SevenNet-l3i5 (machine-learned potential) predicts that Pb2HgSnTe4 (P2/m) has a VRH shear modulus G of 17.21 GPa, a Hill Young's modulus EH of 44.91 GPa, a polycrystalline Poisson's ratio ν (Hill average) of 0.305, a speed of sound (longitudinal, polycrystalline) of 2.808 km/s, a speed of sound (shear waves, polycrystal) of 1.487 km/s and a θD from elastic constants of 154.0 K.

MACE-MPA-0 (machine-learned potential) gives MgHfO3 (R-3) a VRH shear modulus G of 73.58 GPa, a Hill Young's modulus EH of 188.5 GPa, a single-crystal elastic constant C11 of 276.0 GPa, a single-crystal elastic constant C12 of 114.5 GPa, a single-crystal elastic constant C13 of 76.87 GPa and a single-crystal elastic constant C33 of 218.6 GPa.

PET-MAD-S 1.6 (machine-learned potential) predicts that Ti2NbMo3 (R-3m) has a VRH shear modulus G of 75.88 GPa, a Hill Young's modulus EH of 199.8 GPa, a single-crystal elastic constant C11 of 299.7 GPa, a single-crystal elastic constant C12 of 144.8 GPa, a single-crystal elastic constant C13 of 113.9 GPa and a single-crystal elastic constant C33 of 290.5 GPa.

MACE-MPA-0 (machine-learned potential) predicts that Hf4InC2Bi (P-6m2) has a VRH shear modulus G of 73.27 GPa, a Hill Young's modulus EH of 186.5 GPa, a single-crystal elastic constant C11 of 245.1 GPa, a single-crystal elastic constant C12 of 100.4 GPa, a single-crystal elastic constant C13 of 79.25 GPa and a single-crystal elastic constant C33 of 224.8 GPa.

MACE-MPA-0 (machine-learned potential) gives CsKPdSe2 (Imm2) a VRH shear modulus G of 8.95 GPa, a Hill Young's modulus EH of 23.98 GPa, a polycrystalline Poisson's ratio ν (Hill average) of 0.339, a speed of sound (longitudinal, polycrystalline) of 2.823 km/s, a speed of sound (shear waves, polycrystal) of 1.393 km/s and a θD from elastic constants of 147.6 K.

PET-OMAD-S (machine-learned potential) gives ordered Ga0.625Al0.375P (R3m) a VRH shear modulus G of 44.05 GPa, a Hill Young's modulus EH of 111.7 GPa, a single-crystal elastic constant C11 of 147.2 GPa, a single-crystal elastic constant C12 of 50.54 GPa, a single-crystal elastic constant C13 of 41.75 GPa and a single-crystal elastic constant C33 of 157.2 GPa.

PET-MAD-S 1.6 (machine-learned potential) gives Ca3Au2Zn2Sb4 (P-3m1) a VRH shear modulus G of 22.77 GPa, a Hill Young's modulus EH of 59.36 GPa, a single-crystal elastic constant C11 of 106.4 GPa, a single-crystal elastic constant C12 of 50.38 GPa, a single-crystal elastic constant C13 of 24.97 GPa and a single-crystal elastic constant C33 of 64.67 GPa.

GGA-PBEsol predicts that CaGeSeO6 (P312) has a VRH shear modulus G of 63.96 GPa, a Hill Young's modulus EH of 163.2 GPa, a single-crystal elastic constant C11 of 286.7 GPa, a single-crystal elastic constant C12 of 117.6 GPa and a single-crystal elastic constant C13 of 57.38 GPa.

PET-OMAD-S (machine-learned potential) predicts that Ir7Hg (Fm-3m) (fixed Ir7In cell) has a VRH shear modulus G of 176.4 GPa, a Hill Young's modulus EH of 443.0 GPa, a single-crystal elastic constant C11 of 481.5 GPa, a single-crystal elastic constant C12 of 212.9 GPa, a single-crystal elastic constant C44 of 211.7 GPa and a polycrystalline Poisson's ratio ν (Hill average) of 0.256.

r²SCAN gives CsRb2Ag3BiSb (R3m) a VRH shear modulus G of 9.13 GPa, a Hill Young's modulus EH of 23.49 GPa, a single-crystal elastic constant C11 of 29.60 GPa, a single-crystal elastic constant C12 of 11.54 GPa and a single-crystal elastic constant C13 of 12.78 GPa.

MACE-MPA-0+D3(BJ) (machine-learned potential) gives Al2TaNbO8 (P2) a VRH shear modulus G of 88.99 GPa, a Hill Young's modulus EH of 231.9 GPa, a polycrystalline Poisson's ratio ν (Hill average) of 0.303, a speed of sound (longitudinal, polycrystalline) of 7.143 km/s, a speed of sound (shear waves, polycrystal) of 3.797 km/s and a θD from elastic constants of 582.1 K.

r²SCAN gives Li6H2ClF3 (Cm) a VRH shear modulus G of 21.66 GPa, a Hill Young's modulus EH of 55.19 GPa, a polycrystalline Poisson's ratio ν (Hill average) of 0.274, a speed of sound (longitudinal, polycrystalline) of 6.026 km/s and a speed of sound (shear waves, polycrystal) of 3.363 km/s.